Calculated properties

CrRhPt2 in P4/mmm, #123 was studied in r2SCAN, where its density of states at the Fermi level equals 1.14 per eV per atom.
C11H12CoN2O4 in P-1 was studied in r2SCAN+rVV10, where its computed band gap equals 2.03 eV.
Sr2TaVO6 in I4/m was studied in HSE06, where its computed minimum direct band gap equals 2.12 eV and its computed band gap with SOC equals 2.06 eV.
TiMnAs2 in P-3m1, #164 was studied in r2SCAN, where its principal EFG component Vzz at the Ti site equals -2.97 ×10²¹ V/m², its EFG asymmetry parameter η at the Ti site equals 0.00, its abs(CQ) for Ti equals 17.7 MHz, its maximum titanium nuclear quadrupole resonance (NQR) frequency equals 3.80 MHz, its principal EFG component Vzz at the Mn site equals -3.18 ×10²¹ V/m² and its EFG asymmetry parameter η at the Mn site equals 0.00.
C14H14Cl2CuN2O in P21, #4 was studied in r2SCAN+rVV10, where its CBM effective mass equals 17.00 m_0.
Within r2SCAN, CaGe(PO4)2 in C2/m, #12 is found to have an elastic constant C11 of 160 GPa, an elastic constant C12 of 73.3 GPa, an elastic constant C13 of 33.4 GPa, an elastic constant C22 of 305 GPa, an elastic constant C23 of 59.7 GPa and an elastic constant C33 of 141 GPa.
Y3Re2O10 in C2/m, #12 was studied in r2SCAN, where its E_hull equals 48 meV/atom, its cohesive energy of the solid equals 6.53 eV per atom, its theoretical density equals 7.39 g cm⁻³ and its formation enthalpy with spin-orbit coupling equals -2.798 eV per atom.
Ti2TaPt5 in Ibam was studied in r2SCAN, where its average Bader volume of Ti equals 9.2 Å3, its average Bader volume of Ta equals 12.2 Å3 and its average Bader volume of Pt equals 19.0 Å3.
Within r2SCAN+rVV10, CsSr2Cl5 in Immm is found to have an abs(CQ) for Sr of 17.6 MHz and a maximum strontium nuclear quadrupole resonance (NQR) frequency of 2.93 MHz.
GdUH2I4 in P-6m2, #187 was studied in r2SCAN+rVV10, where its E_hull equals 1 meV/atom, its cohesive energy of the solid equals 3.81 eV per atom, its theoretical density equals 6.80 g cm⁻³ and its formation enthalpy with spin-orbit coupling equals -1.187 eV per atom.
Within r2SCAN, BiInO2 in P63/mmc, #194 is found to have a n(In 5p) per atom summed over filled states of 0.7, a centre of gravity of the occupied In 5p states with respect to the Fermi energy of -5.18 eV, a n(O 2p) per atom summed over filled states of 4.9 and a centre of gravity of the occupied O 2p states with respect to the Fermi energy of -4.46 eV.
Within r2SCAN, Ti6InBi in Amm2, #38 is found to have a d ln M/d ln V of 2.71 and a hydrostatic bulk modulus of 99.0 GPa.